Compound; Case; Functional; Remark; Result
complex of one oxygen vacancy and added NH near the boundary between an amorphous SiO2 film and the underlying amorphous InGaZnO4 (atomistic model 2); 1.2 Å into the amorphous InGaZnO4 from interface 1; DFT (r2SCAN); "one site in one model; the defect moves or rebonds away from this site; a nearby site is lower; a lower structure may be missing; not checked against measurements"; "NH binding energy E_b (free-radical reference, E_F at the a-InGaZnO4 VBM, positive = bound) 2.27 eV; energy gained on binding a free NH radical with the Fermi energy at midgap in amorphous InGaZnO4 3.78 eV; binding energy relative to an isolated NH radical (positive if bound) with the Fermi level at the conduction band minimum of amorphous InGaZnO4 5.29 eV"
near-interface O vacancy with added NH, for a-HfO2 on a-In2O3; 5.4 Å into the amorphous HfO2 from interface 1; hybrid DFT (HSE06); "one site in one model; a nearby site is lower; a lower state of another sort isn't counted; a lower structure may be missing; not checked against measurements"; binding energy relative to an isolated NH radical (positive if bound) with the Fermi level at the conduction band minimum of amorphous In2O3 3.91 eV